When Cs2CrF5 (P4/mmm, #123) is calculated with PET-OMat-S (machine-learned potential), the mean atomic volume is 22.8 Å³/atom. We ran HSE06 on YCo2Mg3 (P6/mmm, #191) and found that its heat of formation is 0.18 eV/atom. We ran TM on Cr2Rh3 (I4/mmm) and found that its average DOS within approximately ±0.2 eV of the Fermi level is 1.039 states/eV per atom, its spin polarization near the Fermi level is 36.80 % and its maximum local spin moment is 2.124 μB. We ran PET-OMat-S (machine-learned potential) on Hg6S4SeTe (Cm, #8) and found that its compression modulus is 43 GPa.